Calculated properties

bare alpha-Al₂O₃ (0001), surface Al atom (bonded to 3 O, and to F of the adsorbate; 0.3 Å above the adsorbate-free surface's top heavy atom) beside reacted WF6 (split into F4W (on Al and O) and 2 × F (on Al)), coverage 0.73 per nm² by r2SCAN ΔSCF on r2SCAN+rVV10 geometries (remark: its lab check passed, but had no case like this; its calibration, in a metal, may not carry over; other products may be lower) => Al 2p3/2 core-electron binding energy (CEBE) from the adsorbate-free substrate's vacuum level on a scale anchored to one measured line 79.21 eV